DFT results

Co₃Ni₂Rh₆Be₂Al₃ (space group P4/mmm, No. 123) | DFT-PBEsol | bulk modulus K 225 GPa
Ba₃Mn₄Zn₄As₄Te₅ (space group P4̄m2, No. 115) | r²SCAN+rVV10 | volume per atom 26.4 A^3/atom
Ti₂Pt₃Ag (space group Pmma, No. 51) | DFT-r2SCAN | volume per atom 15.8 A^3/atom
Sb₂S (space group P3̄m1, No. 164) | r²SCAN+D4 | magnetic moment 0.00 μB per atom
MnVSe₃F (space group C2/m, No. 12) | r²SCAN+rVV10 | maximum on-site magnetic moment 3.49 Bohr magnetons | μ0M 0.51 T | modulus of the electron spin polarization P(EF) 100 % | energetic preference for ferromagnetism over the lowest-lying alternative ordering 9 meV per magnetic atom
Sc₂Si₃ (space group Pmmn, No. 59) | the learned potential PET-MAD, at its own relaxed structure and not DFT's | MLIP-relaxed volume 17.43 A^3/atom | ML-potential energy of formation for structures optimised with the same potential -0.654 eV atom⁻¹ | energy relative to competing phases from a machine-learning potential at its own optimized geometries 45 meV atom⁻¹
CuHgPo₂ (space group R3̄m, No. 166) | r²SCAN+rVV10 | magnetic moment 0.00 μB per atom
K₂Pb₂O₃ (space group I2₁3, No. 199) | r²SCAN+rVV10 | density 6.17 g/cm^3 | E_compound − E_competing phases -56 meV atom⁻¹ | cohesive energy per atom 3.82 eV atom⁻¹; vs measured: density = 5.98 g/cm³ (cubic)
TiCO₃ (space group P2₁, No. 4) | r²SCAN+U+rVV10 | volume per atom 11.5 A^3/atom
Hf₂Mn₃Co (space group R3̄m, No. 166) | DFT-r2SCAN | shear elastic modulus 87 GPa | elastic modulus 211 GPa
In₂MoO₆ (space group Pbcn, No. 60) | DFT-r2SCAN | density 6.44 g/cm^3 | E_compound − E_competing phases 49 meV atom⁻¹ | cohesive energy per atom 4.98 eV atom⁻¹
Zr₂O₃(CO₃) (space group C2/m, No. 12) | r²SCAN+rVV10 | formation energy from the elements -2.87 eV atom⁻¹